r²SCAN ΔSCF on r²SCAN+rVV10 geometries gives a surface Ga atom (bonded to 3 O, and to O of the adsorbate; 1.3 Å below the adsorbate-free surface's top heavy atom) beside reacted hexafluoroacetylacetone (enol) (split into C5HF6O2 (on Ga) and H (on O)) on amorphous InGaZnO₄ surface at a coverage of 6.9 OH per nm² (surface coverage 0.86 nm⁻²) (remark: its lab check passed, but had no case like this; one small patch, and a learned potential made the glass; the surface is metastable, as it has a lower form; its calibration, in a metal, may not carry over; other products may be lower) a Ga 2p3/2 core-level binding energy (CLBE, from the surface's pre-adsorption vacuum level, aligned to one measured peak) of 1122.64 eV.